Calculated properties

With SevenNet-l3i5 (machine-learned potential), we obtain for the neutral Sn vacancy (site 2 of 3) in Sn3Si7 (Imm2) (30-atom cell, Sn-rich growth conditions) a ΔEf of 0.87 eV.
Calculations on neutral O in an interstitial position in HgSb2 (P-3m1) (27-atom cell, Sb-rich growth conditions) with HSE06 (remark: doubtful: it includes the strain energy of another functional's geometry) yield a ΔEf of -0.68 eV.
With r²SCAN, we obtain for neutral H in an interstitial position in elpasolite Cs2NaBiF6 (Fm-3m) (30-atom cell, chemical potentials of the pure elements) a ΔEf of 2.32 eV.
With r²SCAN, we obtain for the neutral In vacancy (site 3 of 4) in In4P3Sb (P1) (32-atom cell, chemical potentials of the pure elements) a ΔEf of 2.71 eV.
Calculations on a neutral Mg vacancy (next to 1 S and 3 Se) in MgCdSSe (Cm) (36-atom cell, from the pure elements) with HSE06 (remark: doubtful: it includes the strain energy of another functional's geometry) yield a ΔEf of 5.94 eV.
With r²SCAN+rVV10, we obtain for the neutral As vacancy (site 4 of 4) in In5AlP2As4 (P3m1) (48-atom cell, chemical potentials of the pure elements) (remark: doubtful) a ΔEf of 2.91 eV.
Calculations on the neutral In vacancy in InGa2Al2N5 (I4mm) (50-atom cell, chemical potentials of the pure elements) with vdW-DF2 (remark: doubtful: it includes the strain energy of another functional's geometry) yield a ΔEf of 0.74 eV.
With GGA-PBEsol, we obtain for the neutral Sc vacancy (next to 12 Fe and 4 Sc) in MgSc3Fe8 (R3m) (36-atom cell, chemical potentials of the pure elements) a ΔEf of 3.81 eV.
With r²SCAN, we obtain for the neutral Zn vacancy in HgZnSTe (I2_12_12_1) (32-atom cell, chemical potentials of the pure elements) a ΔEf of 2.33 eV.
Calculations on the neutral Zr vacancy (14-fold site) in Zr4RhCu3 (R-3m) (32-atom cell, chemical potentials of the pure elements) with BEEF-vdW (remark: doubtful: it includes the strain energy of another functional's geometry) yield a ΔEf of 2.03 eV.
With GGA-PBEsol, we obtain for the neutral In vacancy (site 2 of 3) in In3Ga4AlAs8 (Cm) (32-atom cell, chemical potentials of the pure elements) (remark: doubtful) a ΔEf of 2.93 eV.
Calculations on a neutral As interstitial in La4AsTe7 (P-4m2) (24-atom cell, from the pure elements) with LDA (remark: doubtful: it includes the strain energy of another functional's geometry) yield a ΔEf of 2.64 eV.
Calculations on a neutral Pt interstitial in Pt5S4Se6 (P-3m1) (60-atom cell, from the pure elements) with r²SCAN+D3(BJ)-ATM+SOC (remark: doubtful: it includes the strain energy of another functional's geometry) yield a ΔEf of 1.77 eV.
Calculations on the neutral Al vacancy (site 5 of 5) in Al5As2Sb3 (Cm) (70-atom cell, chemical potentials of the pure elements) with r²SCAN yield a ΔEf of 3.35 eV.
Calculations on a neutral In-on-Ga antisite defect (site 2 of 3) in In3Ga3Se5Te (P3m1) (48-atom cell, chemical potentials of the pure elements) with LDA (remark: doubtful: it includes the strain energy of another functional's geometry) yield a ΔEf of 0.00 eV.
Calculations on a neutral C interstitial in Sc8CS4 (R-3m) (26-atom cell, from the pure elements) with HSE06 (remark: doubtful: it includes the strain energy of another functional's geometry) yield a ΔEf of -2.15 eV.
With HSE06, we obtain for a neutral Cu interstitial in YPt2Cu2 (I4/mmm) (25-atom cell, from the pure elements) (remark: doubtful: it includes the strain energy of another functional's geometry) a ΔEf of 0.70 eV.
With r²SCAN, we obtain for neutral H in an interstitial position in SnGe7Si4 (Pm) (24-atom cell, chemical potentials of the pure elements) (remark: doubtful) a ΔEf of 1.53 eV.
With r²SCAN, we obtain for a neutral Sn vacancy (site 2 of 6) in La2Sn5 (P2/m) (28-atom cell, La-rich) a ΔEf of 0.06 eV.
With LDA, we obtain for a neutral Ga-on-Al antisite defect in Mg3GaAlN4 (Cc) (36-atom cell, chemical potentials of the pure elements) (remark: doubtful: it includes the strain energy of another functional's geometry) a ΔEf of 2.01 eV.
Calculations on the neutral Pd vacancy in Ca2RhPdN (P4/mmm) (40-atom cell, chemical potentials of the pure elements) with r²SCAN yield a ΔEf of 0.49 eV.
With GGA-PBEsol, we obtain for a neutral Te vacancy (site 4 of 4) in In5GaTe4Se2 (P3m1) (36-atom cell, from the pure elements) a ΔEf of 1.25 eV.
Calculations on a neutral Ba vacancy (14-fold site) in Ba2Ca2PBiO (I4mm) (35-atom cell, from the pure elements) with r²SCAN+D3(BJ)-ATM (remark: doubtful: it includes the strain energy of another functional's geometry) yield a ΔEf of 4.28 eV.
With GGA-PBEsol, we obtain for the neutral Ga vacancy (12-fold site) in UFeGa5 (P4/mmm) (28-atom cell, chemical potentials of the pure elements) a ΔEf of 2.28 eV.